When the (11-20) MoScC2 surface (space group P63/mmc) (film thickness 4.7 Å) is calculated with r²SCAN, the mean NN distance is 1.876 angstrom, the geometric slab thickness excluding atomic radii is 4.008 angstrom and the minimum interatomic distance is 1.358 angstrom. We ran r²SCAN on the (010) La2I5 surface (space group P21/m) (film thickness 8.6 Å) and found that its mean NN distance is 3.159 angstrom, its geometric slab thickness excluding atomic radii is 7.470 angstrom and its minimum interatomic distance is 3.063 angstrom.